Simulation summary

With DFT-r2SCAN, we obtain for Mn4Ni4Pt5 (I4/m) a largest sphere-integrated spin magnetic moment of 3.88 μ_B and an energy by which the best altermagnetic configuration is favored over the best non-altermagnetic one of -39 meV per magnetic atom. With DFT-r2SCAN, we obtain for Co₆ZrYB₄ (Pmmm, No. 47) a density of states at the Fermi level of 0.22 per eV per atom. Calculations on cubic double perovskite InSr₂SbO₆ with r²SCAN shifted to the HSE06 gap yield a RI (long-wavelength limit) of 1.89, an electronic dielectric constant of 3.57, a n at 589 nm of 1.92, an Abbe number Vd of 37, an energy at which direct absorption first reaches 1 per micrometre of 4.09 eV and a computed absorption onset relative to the band gap of 0.89 eV. Calculations on Zn₅Mn₃ (Cmmm, No. 65) with r²SCAN + spin-orbit coupling yield a net spin magnetization of 0.39 T. Calculations on C₁₀H₁₂N₄O₅ (P1̄, No. 2) with r²SCAN+rVV10 yield an atomic volume of 8.5 Å3/atom. Experiment gives ZnV2O6 (C2) a density of 4.38 g/cm³ (single crystal, X-ray density). Calculations on ZnV2O6 (Amm2) with DFT-r2SCAN yield an E above hull of 82 meV/atom, a cohesive energy per atom of 5.35 eV atom⁻¹ and a D_calc of 3.28 g cm⁻³. Calculations on ZnMg₂ (P6₂22, No. 180) with DFT-r2SCAN yield a Re εr at 633 nm wavelength of -30 and an imaginary part of the relative permittivity at 633 nm of 16. With DFT-r2SCAN, we obtain for BiPr₂O₂ (I4/mmm, No. 139) a Re εr at 633 nm wavelength of 1.9 and an imaginary part of the relative permittivity at 633 nm of 0.37. Calculations on Y2Mn2Ga2C (C2/m) with DFT-r2SCAN yield a bulk modulus K of 85 GPa. With DFT-r2SCAN, we obtain for In₂Pt₃PdY₂ (P3m1, No. 156) a mean net atomic charge of Y from Bader analysis of 1.81 e, a mean net atomic charge of Pd from Bader analysis of -0.82 e, a mean net atomic charge of Pt from Bader analysis of -1.30 e and a mean net atomic charge of In from Bader analysis of 0.55 e. With r²SCAN+rVV10, we obtain for Zr₂SbSe₆ (C2/m, No. 12) an absolute value of eQV_zz/h at the antimony nucleus of 70.2 MHz and a maximum antimony nuclear quadrupole resonance (NQR) frequency of 21.0 MHz. With DFT-r2SCAN, we obtain for AlZn₃Ag (Cm, No. 8) a hyperbolic spectral bandwidth Δ(ħω) of 0.00 eV and an average interband contribution to Im(ε) in the 800–2500 nm range of 73. With DFT-r2SCAN, we obtain for Hf4GaSi3 (Pmm2) an elastic tensor component C11 of 222 GPa, an elastic tensor component C12 of 124 GPa, an elastic tensor component C13 of 84.2 GPa, an elastic tensor component C22 of 263 GPa, an elastic tensor component C23 of 73.2 GPa and an elastic tensor component C33 of 336 GPa. Calculations on Rb2MgPa2Se6 (C2/m) with r²SCAN+rVV10 yield an E above hull of 30 meV/atom, a cohesive energy per atom of 4.63 eV atom⁻¹, a D_calc of 5.23 g cm⁻³ and an E_form (SOC) of -1.587 eV atom⁻¹. With DFT-HSE06, we obtain for TiTlKF₆ (P312, No. 149) a computed lowest direct bandgap of 5.36 eV, a computed band gap with SOC of 5.26 eV and a computed spin-orbit-corrected direct band-gap energy of 5.35 eV. With DFT-r2SCAN, we obtain for FeTiGe (P6̄2m, No. 189) an electric field gradient Vzz at Ti of -0.97 ×10²¹ V/m², a Ti quadrupolar asymmetry parameter ηQ of 0.67, an absolute value of eQV_zz/h at the titanium nucleus of 5.78 MHz, a maximum titanium nuclear quadrupole resonance (NQR) frequency of 1.18 MHz, an electric field gradient Vzz at Fe of -1.79 ×10²¹ V/m² and a Fe quadrupolar asymmetry parameter ηQ of 0.77.